Simulation summary

Q: What does PBE0 give for NaCaBN2 (I-4m2, no. 119)?
A: The volume is 17.8 Å3/atom.

Task: estimate the DFT (PBEsol) result for SrHg3Ga (I4mm, no. 107).
Answer: softest optical mode frequency at q = 0 (negative if unstable) 25.00 cm-1